compound & space group & method & energy separation between the two highest valence bands [eV] \\
\hline
GaBF4 & Pnma & r2SCAN & 0.00 \\
Na2CO3 & C2/m & r2SCAN & 0.03 \\
Sr2InVO6 & Fm-3m & r2SCAN & 0.00 \\
C12H26Br2CaN6O8 & P-1 & r2SCAN+rVV10 & 0.07 \\